| compound | symmetry | case | theory | remark | result |
|---|---|---|---|---|---|
| Bi5SbS4Te5 | P3m1 | As substituting for S (site 1 of 4), 1 in 12 | rVV10 | - | substitution energy 1.2 eV |
| AuMg₂Ba | - | slab model of the (001) surface, thickness: approx. 13 Å, indexing: ordered cell, substitution: Li for outermost Mg | HSEsol | - | density of states within about 0.2 eV of the Fermi level 0.552 states/eV per atom |
| NiPt₂Ru₃ | Cm, #8 | - | r2SCAN meta-GGA | - | volume 14 Å³ per atom |
| GaPd₂Mn | I4/mmm, #139 | - | r2SCAN meta-GGA | - | density of states within about 0.2 eV of the Fermi level 0.412 states/eV per atom; mean Fermi velocity 5.803 10⁵ m/s; spin polarisation near the Fermi level -17.60 %; largest spin moment on one atom 4.141 μB |
| stannite CdAg₂GeSe₄(100) surface | I4̄2m, #121 | 8.8 Å thin film | HISS+SOC | - | ionization potential 6.4 eV |
| Ni2VPO7 | Cm | Pd substituting for Ni, 1 in 6 | HSE06 hybrid DFT | doubtful: a missing or small moment may come from starting with too little spin, or none | substitution energy 2.9 eV |
| Sn₂Ti₂ZrS₁₀ | P3m1, #156 | neutral antisite zirconium on the titanium sublattice (Zr_Ti) (site 2 of 2), 45-atom supercell, referenced to the pure elements | optB88-vdW | doubtful: it includes the strain energy of another functional's geometry | defect formation energy -0.9 eV |
| YSrO₄ | C2/m, #12 | - | DFT (PBEsol) | - | density 4.640 g/cm³; mean distance to the nearest neighbour 1.943 Å; lattice constant a 13.97 Å; lattice constant b 3.874 Å; lattice constant c 6.802 Å; β of the conventional cell 110.7 ° |
| Mn₂Rb₃Br₇ | I4/mmm, #139 | - | PBEsol+SOC | not the ground state | largest spin moment on one atom 4.420 μB; largest orbital moment on one atom, in size 0.009 μB |
| Al₃Ni₄Co | Cmmm, #65 | - | DFT-LDA | - | calculated band gap 0.0 eV |
| Al₂InN₃ | Imm2, #44 | - | TM | - | calculated smallest direct gap 1.806 eV |
| NbSnS2Se2 | C2/m | - | SCAN+rVV10 | - | energy of formation -0.7 eV per atom |